First-principles data

Within r2SCAN+rVV10, BiRhZr (space group F-43m, no. 216) is found to have an average electron effective mass of 1.29 m_0.

gallium antimonate (space group Cmmm, no. 65) was studied in r2SCAN, where its average electron effective mass equals 0.25 m_0.

NaCrSnS4 (space group Pm) was studied in r2SCAN, where its average electron effective mass equals 0.65 m_0.

Within r2SCAN+rVV10, AuMn2NaAs2 (space group I4mm, no. 107) is found to have an average electron effective mass of 0.73 m_0.

TlAgSe (space group Pnma) was studied in r2SCAN+rVV10, where its average electron effective mass equals 0.26 m_0.

NiCr2Se2S2 (space group C2/m) was studied in r2SCAN+rVV10, where its average electron effective mass equals 0.83 m_0.

In2LaI5 (space group P21/m, no. 11) was studied in r2SCAN+rVV10, where its average electron effective mass equals 5.29 m_0.

potassium dithioferrate (space group C2/c, no. 15) was studied in r2SCAN, where its average electron effective mass equals 5.11 m_0.

mercuric bromide (space group P-3m1, no. 164) was studied in r2SCAN+rVV10, where its average electron effective mass equals 0.27 m_0.

In3P2SBr (space group Pmn21, no. 31) was studied in r2SCAN+rVV10, where its average electron effective mass equals 0.18 m_0.

When GaSe (phase not stated) is measured, the electron mass is 0.5 m_e (in the basal plane). Within r2SCAN, gallium selenide (space group Pnnm, no. 58) is found to have an average electron effective mass of 0.32 m_0.

FeOCl-type zirconium nitride iodide was studied in r2SCAN, where its average electron effective mass equals 0.47 m_0.

MgGeI4 (space group P21/m, no. 11) was studied in r2SCAN+rVV10, where its average electron effective mass equals 0.61 m_0.

tetragonal bismuth oxybromide was studied in r2SCAN, where its average electron effective mass equals 0.36 m_0.

Within r2SCAN, SnBeAc2O6 (space group R-3, no. 148) is found to have an average electron effective mass of 0.45 m_0.

Within r2SCAN, without spin-orbit coupling, indium(I) bromide (space group I41/amd, no. 141) is found to have an average electron effective mass of 0.27 m_0.

Within r2SCAN, zinc-blende manganese selenide (space group F-43m, no. 216) is found to have an average electron effective mass of 1.28 m_0.

Within r2SCAN, magnesium antimonate (space group P-31m, no. 162) is found to have an average electron effective mass of 0.34 m_0.

Within r2SCAN+rVV10, vacancy-ordered double perovskite cesium hexabromopalladate(IV) (space group Fm-3m, no. 225) is found to have an average electron effective mass of 0.56 m_0.

Within r2SCAN+rVV10, Hg2AgAsI2 (space group I-42d, no. 122) is found to have an average electron effective mass of 0.11 m_0.

calcium zirconium borate (space group R-3, no. 148) was studied in r2SCAN, where its average electron effective mass equals 2.19 m_0.

AlAuS2 (space group R-3m, no. 166) was studied in r2SCAN+rVV10, where its average electron effective mass equals 0.32 m_0.

Within r2SCAN, cubic AgRb2SbCl6 is found to have an average electron effective mass of 0.37 m_0.

Within r2SCAN+rVV10, Hg2GeO4 (space group Fddd, no. 70) is found to have an average electron effective mass of 0.40 m_0.